Computed values

Q: What does PET-MAD-S 1.6+D3(BJ) (machine-learned potential) give for CO2 in Pbcn (-2.25% biaxial strain in the (100) plane)?
A: The lowest ω_opt(Γ) (< 0 if imaginary) is -29.75 cm^-1.

Task: estimate the OFR2 result for TaMo₂Se₆ in Cm (remark: doubtful: it includes the strain energy of another functional's geometry).
Answer: formation enthalpy -0.8 eV atom⁻¹

Task: estimate the r2SCAN meta-GGA result for InGa3Al2N6 in C222 (-2% biaxial strain in the (001) plane).
Answer: total (electronic + ionic) dielectric constant 9

Q: What does HSEsol give for Sn2SeTe in Pmn21?
A: The calculated lowest direct bandgap is 1.110 eV.

Task: estimate the DFT-LDA result for Mg₂Cu in P3̄m1.
Answer: density of electronic states g(E) within roughly 0.2 eV on either side of the Fermi level 0.352 states/eV per atom

Q: What does r2SCAN-L give for GeSi2 in P6222?
A: The calculated bandgap energy is 0.0 eV.

Task: estimate the optB88-vdW result for BaPdGa₆ in P4/mmm (under biaxial strain of +2% in the (001) plane).
Answer: density of electronic states g(E) within roughly 0.2 eV on either side of the Fermi level 0.384 states/eV per atom

Task: estimate the HSE06 hybrid DFT result for ordered Sn₂CTe₀.₅Se₀.₅ in P6̄m2 (under 3 GPa).
Answer: density of electronic states g(E) within roughly 0.2 eV on either side of the Fermi level 0.293 states/eV per atom